## TiSSe in P3m1
revPBE results
computed energy band gap: 0.00 eV

## w-boron nitride, (10-10) surface plane, film thickness 11.0 Å
hybrid DFT (HSE06) results
computed energy band gap: 5.25 eV
expt.: bulk BN (h-BN, P63/mmc): band gap 6.1 eV

## orthorhombic tridymite (silicon dioxide) in C222_1, (110) surface plane, film thickness 4.4 Å
HSE06@PBE results
computed energy band gap: 7.23 eV
expt.: bulk SiO2 (phase not stated): band gap 9.0 eV (300 K)

## Mo2WS6 in Cm
HSE06@PBE results
computed energy band gap: 1.29 eV

## FeB-type manganese monoboride
DFT-LDA results
computed energy band gap: 0.00 eV
expt.: band gap 0 eV (a metal, no gap)

## Pb2ZrTiO6 (lead zirconate titanate 50/50) in P4mm
GW (G₀W₀@PBE) results
computed energy band gap: 3.61 eV

## HfZr3O8 in Immm, (001) surface, 10.4 Å film
hybrid DFT (HSE06) results
computed energy band gap: 4.20 eV

## NiLaBN in P4/nmm, (001) surface plane, film thickness 14.9 Å
RPBE results
computed energy band gap: 0.00 eV
expt.: bulk NiLaBN (P4/nmm): band gap 0 eV (a metal, no gap)